According to transition-state theory with Eckart tunneling on r2SCAN-D4//ωB97X-D3(BJ), the gas-phase protolysis Hf(CH3O)3I + HI → Hf(CH3O)2I2 + CH3OH (remark: the same calculation in ωB97M-V missed its lab check on rates) has a log₁₀ of the second-order rate constant (cm³ molecule⁻¹ s⁻¹) in the infinite-pressure limit at 100 °C of -13.2, a log₁₀ of the second-order rate constant (cm³ molecule⁻¹ s⁻¹) in the infinite-pressure limit at 200 °C of -13.3, a log₁₀ of the second-order rate constant (cm³ molecule⁻¹ s⁻¹) in the infinite-pressure limit at 300 °C of -13.4 and a log₁₀ of the second-order rate constant (cm³ molecule⁻¹ s⁻¹) in the infinite-pressure limit at 400 °C of -13.4.